Computed values

Calculations on PtNi [Amm2, orthorhombic] with TASK yield an optical reflectivity at a wavelength of 589 nm of 69.18 %, an index of refraction n for 589 nm light of 2.495, a 589 nm extinction coefficient of 4.491, an index of refraction n for 193 nm light of 1.238 and a 193 nm extinction coefficient of 1.661.

Calculations on InB4P3As2 [R3m, rhombohedral] with vdW-DF2 yield an optical reflectivity at a wavelength of 589 nm of 22.18 %, an index of refraction n for 589 nm light of 2.368, a 589 nm extinction coefficient of 0.910, an index of refraction n for 193 nm light of 2.249 and a 193 nm extinction coefficient of 2.585.

Calculations on PdTe2 [Pa-3, cubic] (pressure: 4 GPa) with rMS-RPBEl yield an optical reflectivity at a wavelength of 589 nm of 62.24 %, an index of refraction n for 589 nm light of 2.829, a 589 nm extinction coefficient of 3.913, an index of refraction n for 193 nm light of 1.538 and a 193 nm extinction coefficient of 1.903.

Calculations on Cu2InLuTe4 [P2/m, monoclinic] with DFT-PBEsol yield an optical reflectivity at a wavelength of 589 nm of 41.99 %, an index of refraction n for 589 nm light of 3.987, a 589 nm extinction coefficient of 1.619, an index of refraction n for 193 nm light of 1.319 and a 193 nm extinction coefficient of 2.139.